- TiPtZnIn in F-43m: BEEF-vdW mean Fermi velocity 3.379 10⁵ m/s
- NiGeN2 in P63/mmc: DFT-PBEsol elastic constant C33 538.5 GPa, elastic constant C44 98.98 GPa, Poisson's ratio (Hill average) 0.278, longitudinal speed of sound in a polycrystal 7.132 km/s, transverse speed of sound in a polycrystal 3.955 km/s, elastic Debye temperature 603.9 K